Computed values

We ran DFT (LDA) on InGaSSe in C2/m and found that its electron band mass is 0.26 mₑ.
When cubic Ca$_2$Si is calculated with PET-MAD-S 1.6 (machine-learned potential), the average volume per atom is 30.5 Å3/atom.